DFT results

At the PBEsol0+SOC level, CaPbMo2O8 (#82) (remark: doubtful: it includes the strain energy of another functional's geometry) shows an energy of mixing ΔE_mix (reference states: PbMoO4 and CaMoO4, both in space group I41/a) of 10.37 meV atom⁻¹.